Calculated properties

Within r2SCAN meta-GGA, the (310) face of Tl2ZnO4 (Fd-3m, #227) is found to have a surface energy γ of 0.81 J m⁻². Within r²SCAN+rVV10, the (111) face of ThHfO4 (P2/c, #13) is found to have a surface energy γ of 1.48 J m⁻².